{"compound": "indium gallium oxide (amorphous, 2 In per 1 Ga)", "system": "O atom (bonded to 2 In and 1 Ga; to 3 In and 1 Ga without the defect; 2.55 Å from the defect) at interstitial H (charge -1; as H on metal; nearest metals In at 1.7 Å, In at 2.7 Å, In at 2.9 Å, In at 3.3 Å and In at 3.4 Å)", "method": "LAK on r2SCAN geometries", "remark": "such values missed their lab check; a learned potential made the glass; usually not the lowest form at this charge; includes a lasting rearrangement of the glass", "C_Q(¹⁷O) [MHz]": -4.53}
{"compound": "amorphous In-Zn oxide (In:Zn = 1:2)", "system": "O atom (bonded to 1 In and 3 Zn; 3.12 Å from the defect) at an O vacancy holding one H (charge +1; as H on metal; the missing O was bonded to 5 Zn; nearest metals Zn at 1.9 Å, Zn at 2.0 Å, Zn at 2.1 Å, Zn at 2.4 Å and Zn at 2.5 Å)", "method": "r2SCAN", "remark": "such values missed their lab check; a learned potential made the glass", "C_Q(¹⁷O) [MHz]": 3.03, "electric field gradient asymmetry parameter": 0.55}
{"compound": "amorphous InGaZnO_x (In/Ga/Zn molar ratio 2/1/3)", "system": "O atom (bonded to 1 In, 1 Ga and 1 Zn; 3.25 Å from the defect) at interstitial H (charge -1; as H on metal; nearest metals Zn at 1.6 Å, In at 1.9 Å, Zn at 2.4 Å, Zn at 2.5 Å and Ga at 2.9 Å)", "method": "r2SCAN", "remark": "such values missed their lab check; a learned potential made the glass; usually not the lowest form at this charge", "C_Q(¹⁷O) [MHz]": 5.23, "electric field gradient asymmetry parameter": 0.18}
{"compound": "indium zinc oxide (amorphous, 2 In per 1 Zn)", "system": "O atom (bonded to 3 In and 1 Zn; 3.22 Å from the defect) at an O vacancy holding one H (charge +1; as H on metal; the missing O was bonded to 4 In; nearest metals In at 1.9 Å, In at 2.1 Å, In at 2.4 Å, In at 2.6 Å and In at 3.3 Å)", "method": "HSE06 on r2SCAN geometries", "remark": "such values missed their lab check; a learned potential made the glass", "C_Q(¹⁷O) [MHz]": 2.84}
{"compound": "amorphous Ga2O3", "system": "O atom (neighbours Ga at 1.85 Å (which has 4 O), Ga at 1.87 Å (4 O), Ga at 1.95 Å (5 O); 3.12 Å from the defect) at an O vacancy (charge 0; the missing O was bonded to 3 Ga; nearest metals Ga at 1.6 Å, Ga at 1.7 Å, Ga at 1.8 Å, Ga at 3.2 Å and Ga at 3.4 Å)", "method": "LAK on r2SCAN geometries", "remark": "such values missed their lab check; a learned potential made the glass", "C_Q(¹⁷O) [MHz]": 5.91, "electric field gradient asymmetry parameter": 0.32}
{"compound": "indium zinc oxide (amorphous, 5 In per 1 Zn)", "system": "O atom (bonded to 3 In at 2.12 to 2.16 Å), pristine, quenched model 3", "method": "LAK on r2SCAN geometries", "remark": "such values missed their lab check; a learned potential made the glass", "C_Q(¹⁷O) [MHz]": 2.34}
{"compound": "indium gallium oxide (amorphous, 1 In per 5 Ga)", "system": "O atom (bonded to 1 In and 2 Ga; 2.98 Å from the defect) at interstitial H (charge -1; as a hydroxyl; nearest metals Ga at 2.2 Å, Ga at 2.3 Å, In at 2.7 Å, Ga at 3.3 Å and Ga at 3.6 Å)", "method": "HSE06 on r2SCAN geometries", "remark": "such values missed their lab check; a learned potential made the glass; the structure isn't a minimum in HSE06; it may ionize in a larger cell; metals trap two of the electrons, and in HSE06 such forms are almost never as stable as charge +1", "C_Q(¹⁷O) [MHz]": 5.33}
{"compound": "gallium zinc oxide (amorphous, 1 Ga per 5 Zn)", "system": "O atom (bonded to 3 Zn; 3.26 Å from the defect) at an O vacancy holding one H (charge +1; as H on metal; the missing O was bonded to 5 Zn; nearest metals Zn at 1.9 Å, Zn at 2.3 Å, Zn at 2.3 Å, Zn at 2.4 Å and Zn at 2.7 Å)", "method": "LAK on r2SCAN geometries", "remark": "such values missed their lab check; a learned potential made the glass", "C_Q(¹⁷O) [MHz]": 3.42}